Simulation summary

Within DFT-HSE06, Ge migration by the interstitial mechanism in BN [P63/mmc] (hexagonal, charge +2) is found to have a 2D migration barrier in the (0 0 1) plane of 0.55 eV. The In_Mg + Mg_In antisite pair in YMgIn [#189] (charge: 0) was studied in DFT-r2SCAN, where its site-exchange energy for two neighboring atoms equals 0.83 eV. Within r2SCAN+rVV10, the (101) surface of LaSeCl [Pnma] (ending in Cl over La) is found to have an isotropic surface stress f (tensile positive) of 0.5 N/m. Within r2SCAN+rVV10 with HSE06 band edges, Al_Be in Ag2BeSnSe4 [#82] (at the allowed chemical potentials that minimize its formation energy) is found to have a formation energy for EF in the middle of the band gap of 0.27 eV. The (001) face of CuCd2GaSe4 [#121] (top layer half a layer of Cd, then 2 Se) was studied in r2SCAN+rVV10, where its isotropic surface stress f (tensile positive) equals 0.2 N/m. Within r2SCAN with HSE06 band edges, Ag_i in La3AgO6 [#10] (remark: further charges may be stable) is found to have an acceptor ionization energy (0/1-) of 1.69 eV and a (0/1-) defect level below the bottom of the conduction band of 0.78 eV. Within DFT-r2SCAN, the (101) face of TiWCu [#129] (top layer WCu, then Ti) is found to have an isotropic surface stress f (tensile positive) of 2.3 N/m. Within r2SCAN+rVV10, the (11-20) face of cinnabar-type mercuric oxide (top layer O, then 2 Hg, from the bulk band edges) is found to have an E_vac − E_CBM of 5.31 eV. Within DFT-r2SCAN, the (110) face of CaFe4Al8 [#139] (top layer half a layer of CaFe2, then 2 Al) is found to have an isotropic surface stress f (tensile positive) of 0.6 N/m. Within r2SCAN with HSE06 band edges, N_O in Ba5Ta4O15 [#164] (site multiplicity 3, Wyckoff letter e, coordinates 0.5 0 0) is found to have an unpaired-electron count n_unp at a net charge of +1 of 2, an unpaired-electron count n_unp at a net charge of 0 of 1 and an unpaired-electron count n_unp at a net charge of -1 of 0.00. Within DFT-HSE06, Mg_i in alpha-quartz silica [#154] (remark: further charges may be stable) is found to have a (2+/0) defect level above the top of the valence band of 5.68 eV and a (2+/0) defect level below the bottom of the conduction band of 2.13 eV. Within DFT-r2SCAN, the (10-10) face of BaTiO3 (barium titanate) [#194] (top layer half a layer of Ba2O2, then 2 O) is found to have a vertical relaxation of surface oxygen (negative towards the centre of the slab) of -0.08 Å and a vertical relaxation of surface barium (negative towards the centre of the slab) of -0.17 Å.